Computed values

Crystal	Space group	measured	Method	Heat of formation [eV atom⁻¹]
elemental iodine	I4$_{1}$/amd	-	PBE	0.12
MgB2C2	Pbcn	-	PBE	-0.13
NiTlF$_{4}$	I4$_{1}$/a	-	r²SCAN+U	-1.85
GeMoO$_{4}$	I4$_{1}$/a	-	r2SCAN	-1.67
MoNbO$_{4}$	P2$_{1}$	-	r2SCAN	-2.44
TlFeO2 (thallium iron oxide)	No. 146	-	r²SCAN+U	-1.29
Mn2Fe8Co7B2	Cmmm	-	PBE	-0.13
cesium trichlorovanadate(II)	P6$_{3}$/mmc	-	r²SCAN+U+rVV10	-1.98
caesium dicyanamide	P1	-	r²SCAN+rVV10	-0.25
half-Heusler RhScTe	-	-	r2SCAN	-1.20
CeTa4B5	Cmmm	-	PBE	-0.72
NiGeSi$_{2}$	R$\bar{3}$m	-	PBE	-0.19
zinc-blende CdTe	F-43m	formation enthalpy -92.5 kJ/mol (single crystal, 298 K)	HSE06	-0.59
K$_{2}$OsO$_{6}$H$_{4}$	I4/mmm	-	r²SCAN+rVV10	-1.12
AlBiCsF$_{7}$	P3	-	r2SCAN	-3.19
Ir$_{6}$Fe$_{17}$Zr$_{6}$	Fm$\bar{3}$m	-	r2SCAN	-0.30
Ba2CaBN3	P4/mmm	-	r2SCAN	-1.01
Au$_{2}$SrO$_{2}$	I4$_{1}$/amd	-	PBE	-1.10
Co2IrGa2	P2/m	-	LDA	-0.24
L12 InMg$_{3}$	-	-	r2SCAN	-0.11
SiP$_{2}$ON$_{4}$	Pbam	-	r2SCAN	-0.95
ZnCu$_{3}$LuS$_{4}$	Cc	-	r2SCAN	-0.91
Al$_{2}$MnBeO$_{6}$	P2$_{1}$	-	r²SCAN+U	-2.87
NiBa$_{2}$TeO$_{6}$	Fm$\bar{3}$m	-	r2SCAN	-2.10